DFT results

| formula | space group | system | functional | remark | result |
|---|---|---|---|---|---|
| zinc-blende ZnSe | F-43m | N on Se's site next to a vacancy of Se, charge -1, Cs symmetry, local vibrational mode: the 3rd highest of 4, mainly a stretch of Zn-N | RPBE at r2SCAN's lattice | the structure may be metastable in r2SCAN | harmonic wavenumber (64-site cell, one k-point) 496 cm-1 |
| otherwise H-covered Si(110) | - | gain peak (mostly the Si-H stretch of SiH2 bonded to Cl and Ge) in the infrared difference spectrum (after less before, reacting groups only, field normal to the surface, 20 cm-1 line width) of the step SiH2Cl2(g) → SiH2Cl* + Cl* (at two bonded surface atoms (bare Si and bare Ge)), 1.3 nm² cell | r2SCAN+rVV10 | the product may have lower forms | harmonic wavenumber 2202 cm-1 |
| OH-terminated α-cristobalite SiO2(101) with 4.9 single Si-OH groups per nm² | - | band of the O-H stretch of OH bonded to Si (one mode per cell) at the reacting site before the step Zn-O-H* + HfCl4 → Zn-O-HfCl3* + HCl (earlier: ZnMe2 binds at O-H and loses Me as CH4, then H2O replaces the grafted group's Me with OH, releasing CH4), supercell cross-section 1.6 nm² | PBEsol | such values missed their lab check in r2SCAN+rVV10 | harmonic wavenumber 3624 cm-1 |
| bare Mo(110) | - | band of the symmetric C-H stretch of CH3 bonded to three Mo (one mode per cell) at the reacting site after the step AlMe3 → AlMe2* + Me*, 1.1 nm² cell | rev-vdW-DF2 | such values missed their lab check in r2SCAN+rVV10; the product may have lower forms | harmonic wavenumber 2662 cm-1 |
| a-InGaZnO4 terminated by OH at an areal density of 6.9 nm⁻² | - | gain peak (mostly the O-H stretch of hydrogen-bonded OH bonded to Mo) in the infrared difference spectrum (after less before, reacting groups only, field normal to the surface, 20 cm-1 line width) of the step O-MoO2Cl* + H2O → O-MoO2(OH)* + HCl (earlier: MoO2Cl2 binds at O-H and loses Cl as HCl), supercell cross-section 1.2 nm² | r2SCAN+rVV10 | such values missed their lab check in r2SCAN+rVV10; one small patch, and a learned potential made the glass; the product may have lower forms | harmonic wavenumber 1806 cm-1 |
| monoclinic HfO2 | P21/c | Ti on Hf's site next to interstitial O, charge +1, C1 symmetry, local vibrational mode: the only one, mainly a stretch of O-O | HSE06 at r2SCAN's lattice | its lab check passed, but had no case like this | harmonic wavenumber 1100 cm-1 |
| bixbyite diindium trioxide | Ia-3 | substitutional Mo impurity at the In site neighboring a substitutional N impurity at the O site, charge +2, C1 symmetry, local vibrational mode: the highest of 4 found about its light atoms, mainly a stretch of Mo-N | PBEsol at r2SCAN's lattice | its lab check passed, but had no case like this | harmonic wavenumber 889 cm-1 |
| HfZrO4 | Pc | interstitial O next to interstitial O, polar orthorhombic phase, Hf and Zr in alternate (001) planes, charge 0, at a 3-fold site of O, C1 symmetry, local vibrational mode: the 2nd highest of 2, mainly a stretch of O-O | r²SCAN | its lab check passed, but had no case like this; the structure may be metastable in r2SCAN | harmonic wavenumber 932 cm-1; harmonic wavenumber (¹⁸O in place of ¹⁶O at both of the defect's O) 911 cm-1; harmonic wavenumber (¹⁸O in place of ¹⁶O at an O 1.46 Å from the defect's O) 904 cm-1 |